First-principles data

## NiMgGe2O6 (P21/c)
DFT-HSE06 results
calculated bandgap energy: 4.20 eV

## MnAt2O6 (P21)
r2SCAN+U results
calculated bandgap energy: 1.92 eV